First-principles data

We ran DFT (r2SCAN) on Ru<sub>2</sub>Zn<sub>2</sub>Ge (space group P4/mbm) and found that its heat of formation is -0.11 eV atom⁻¹. We ran DFT (r2SCAN) on PdAu<sub>6</sub>Al<sub>2</sub> (space group C2/m) and found that its heat of formation is -0.30 eV atom⁻¹. When Ta4Al3 (space group P6/mmm) is calculated with DFT (r2SCAN), the heat of formation is -0.26 eV atom⁻¹. We ran DFT (r2SCAN) on KLa(NH2)4 (space group C2/c) and found that its heat of formation is -0.58 eV atom⁻¹. We ran DFT (r2SCAN) on SmTbO2Se (space group P3m1) and found that its heat of formation is -3.40 eV atom⁻¹. When Rb<sub>2</sub>Pb(CO<sub>3</sub>)<sub>2</sub> (space group R-3m) is calculated with DFT (r2SCAN), the heat of formation is -1.70 eV atom⁻¹. When Rb2Hg2PtBr8 (space group C2/m) is calculated with r²SCAN+rVV10, the heat of formation is -0.96 eV atom⁻¹. When Ca<sub>2</sub>Ir<sub>2</sub>Sn<sub>2</sub>B (space group C2/m) is calculated with DFT (r2SCAN), the heat of formation is -0.67 eV atom⁻¹. When NaIn<sub>2</sub>PaSe<sub>4</sub> (space group P2/m) is calculated with r²SCAN+rVV10, the heat of formation is -1.04 eV atom⁻¹. When Ra<sub>2</sub>MnPuO<sub>6</sub> (space group Fm-3m) is calculated with r²SCAN+U, the heat of formation is -2.86 eV atom⁻¹. When ZrTi<sub>5</sub>Ru<sub>4</sub> (space group P4/mmm) is calculated with DFT (r2SCAN), the heat of formation is -0.65 eV atom⁻¹. We ran r²SCAN+rVV10 on Sc<sub>3</sub>In<sub>3</sub>HfSe<sub>8</sub> (space group R-3m) and found that its heat of formation is -1.40 eV atom⁻¹.